Calculated properties

At the PBEsol on HSE06 geometries level, the complex formed by nitrogen on a lattice site and gold on a lattice site in Si-I (charge +1, spin 1/2, about C1 symmetry, nucleus: Si with 4 Si at 2.35 to 2.36 Å, 7.84 Å from the atom with the most spin) (remark: the isotropic part lacks core polarization) shows a ²⁹Si Fermi contact term of -14.1 MHz and a silicon-29 dipolar hyperfine coupling constant (A∥ − A_iso)/2 of -3.87 MHz.